Calculated properties

compound, symmetry, system, theory, remark, substitution energy [eV]
InPdZrLi, "F-43m, no. 216", "substitutional Cd impurity at the In site, substituted fraction x = 1/8", hybrid DFT (HSE06), doubtful: it includes the strain energy of another functional's geometry, 1.36
FeMoTi6, "I4/mmm, no. 139", "substitutional Ta impurity at the Mo site, substituted fraction x = 1/4", hybrid DFT (HSE06), doubtful: it includes the strain energy of another functional's geometry, 1.29
InGa3N2As2, R3m, "P substituting for N (next to 3 Ga and 1 In), 1 in 8", PET-MAD-S 1.6 (machine-learned potential), -, -1.14
WMoO4, C2/m, "In substituting for Mo, 1 in 6", hybrid DFT (HSE06), doubtful: the cell isn't fully relaxed, 2.30
ZrInSeS, R3m, "Nb substituting for Zr, 1 in 7", rev-vdW-DF2, doubtful: it includes the strain energy of another functional's geometry, 1.67
β′-MoO3, P21/c, "Co substituting for Mo (site 1 of 2), 1 in 8", r2SCAN+rVV10, doubtful: it includes the strain energy of another functional's geometry, 7.98
AuPd2Zr, "I4/mmm, no. 139", "substitutional Ag impurity at the Pd site, substituted fraction x = 1/16", DFT (PBEsol), -, 1.06
Nb2CSe2, -, "substitutional Si impurity at the C site in a sheet, substituted fraction x = 1/9", hybrid DFT (HSE06), "doubtful: the cells may differ in a second way, such as a distortion that only some of them made, so their differences needn't come from the stated change", 1.62